B2O3 [P3_2, no. 145] / DD-r²SCANH / theoretical bandgap: 12.7 eV; vs expt.: B2O3 (phase not stated): band gap = 9.0 eV
Li3Mn2SnAs [P4mm], transition: Néel / r²SCAN fit to orders / Curie-Weiss temperature from energy mapping: -1161 K
ZrNbAlC [P-3m1, no. 164] / r2SCAN / shear modulus G: 109.1 GPa / tensile modulus: 264 GPa
CmB12 [Fm-3m, no. 225] / r2SCAN / formation energy per atom: -0.2 eV per atom
Mg2CdSb2 [P-4m2] / r²SCANh / formation energy per atom: -0.4 eV per atom
Zn3MoN4 [Pmn2_1, no. 31] / PBE / formation energy per atom: -0.2 eV per atom
NaMn2As2 [P-3m1, no. 164] / r2SCAN / theoretical density: 4.40 g/cm3 / decomposition energy ΔEd (compound minus competing phases): 59 meV atom⁻¹ / cohesive energy per atom: 3.18 eV per atom / N(EF): 0.29 per eV per atom
CsRuAs [P4/nmm, no. 129] / PBEsol / formation energy per atom: -0.4 eV per atom